Computed values

Crystal	Space group	System	Method	Result
La3Co	Pnma	(001) surface, 16.2 Å film	DFT (r2SCAN)	density of states within about 0.2 eV of the Fermi level 1.128 states/eV per atom
TeSe2O6	P2_1/c, no. 14	-	PBE0-1/3	median energy of the optical transitions 8.487 eV